Computed values

## MoSi2-type Au2Al
EAM (force field) results
remark: without LO-TO splitting
top optical phonon: 225 cm-1

## rhombohedral LuGa2AlO6 (#146)
SevenNet-0 (machine-learned potential) results
remark: without LO-TO splitting
top optical phonon: 661 cm-1

## germanium monophosphide, 2D form, biaxial in-plane strain ε = +1.5%
PET-OMAD-S (machine-learned potential) results
remark: without LO-TO splitting
top optical phonon: 366 cm-1

## tetragonal Mg2SnSiN4 (#82), uniaxial strain ε = +1.5% along [100]
PET-OMat-S+D3(BJ) (machine-learned potential) results
remark: without LO-TO splitting
top optical phonon: 766 cm-1